Calculated properties

PBEsol+U+V (U and V by linear response) predicts that Ni2O3 (space group R-3, rhombohedral) (element: Ni) has a largest moment of an atom by PBEsol+U+V of 1.60 μB.
PBEsol+U+V (U and V by linear response) predicts that LiCaFeF6 (space group P312) has a largest moment of an atom by PBEsol+U+V of 3.95 μB.
PBEsol+U+V (U and V by linear response) gives rock-salt NiO (element: Ni) a largest moment of an atom by PBEsol+U+V of 1.67 μB.
PBEsol+U+V (U and V by linear response) predicts that FeS2O6F2 (space group P1, triclinic) has a largest moment of an atom by PBEsol+U+V of 3.49 μB.
PBEsol+U+V (U and V by linear response) gives layered LiFeO2 (space group R-3m, rhombohedral) (element: Fe) a largest moment of an atom by PBEsol+U+V of 3.94 μB.
PBEsol+U+V (U and V by linear response) gives CsFeO2 (space group P41212) (element: Fe) a largest moment of an atom by PBEsol+U+V of 3.58 μB.
PBEsol+U+V (U and V by linear response) gives FeScF6 (space group R-3, rhombohedral) (element: Fe) a largest moment of an atom by PBEsol+U+V of 4.02 μB.
PBEsol+U+V (U and V by linear response) gives LiCo2CrO4 (space group C2/m, monoclinic) (element: Cr) a largest moment of an atom by PBEsol+U+V of 2.59 μB.
PBEsol+U+V (U and V by linear response) predicts that Fe2P2O7 (space group C2/m, monoclinic) has a largest moment of an atom by PBEsol+U+V of 3.46 μB.
PBEsol+U+V (U and V by linear response) predicts that Mn2VO5 (space group C2/c, monoclinic) (element: Mn) has a largest moment of an atom by PBEsol+U+V of 4.17 μB.
PBEsol+U+V (U and V by linear response) gives FeGaS3 (space group Cm, monoclinic) (element: Fe) a largest moment of an atom by PBEsol+U+V of 3.51 μB.
PBEsol+U+V (U and V by linear response) predicts that zinc-blende CoO (space group F-43m, cubic) (element: Co) has a largest moment of an atom by PBEsol+U+V of 2.46 μB.
PBEsol+U+V (U and V by linear response) gives LiSr2FeN2 (space group P4_2/mnm, tetragonal) (element: Fe) a largest moment of an atom by PBEsol+U+V of 2.60 μB.
PBEsol+U+V (U and V by linear response) predicts that SrCdOsO5 (space group C2/c, monoclinic) (element: Os) has a largest moment of an atom by PBEsol+U+V of 0.81 μB.
PBEsol+U+V (U and V by linear response) predicts that V3O5 (space group Cc, monoclinic) (element: V) has a largest moment of an atom by PBEsol+U+V of 1.52 μB.
PBEsol+U+V (U and V by linear response) predicts that SrCrO2 (space group P4/mmm) (element: Cr) has a largest moment of an atom by PBEsol+U+V of 2.95 μB.
PBEsol+U+V (U and V by linear response) gives Rb2MnPdCl6 (space group P4/mmm) (element: Pd) a largest moment of an atom by PBEsol+U+V of 4.41 μB.
PBEsol+U+V (U and V by linear response) gives CaNiF5 (space group C2/c, monoclinic) (element: Ni) a largest moment of an atom by PBEsol+U+V of 0.86 μB.
PBEsol+U+V (U and V by linear response) gives CuHgO2 (space group I4_1/a, tetragonal) (element: Cu) a largest moment of an atom by PBEsol+U+V of 0.68 μB.